Calculated properties

| Compound | Space group | Theory | Remark | Magnetic moment per atom [μB/atom] |
|---|---|---|---|---|
| Ag3VS4 | P-43m | r2SCAN | - | 0.00 |
| V16Bi3O32 | P1, no. 1 | r²SCAN+U | the magnetic order is undecided | 0.45 |
| IrMg3O6 | R-3, no. 148 | HSE06 | - | 0.00 |
| FeGe2 | P4/mmm, no. 123 | PBEsol | the magnetic order is undecided | 0.05 |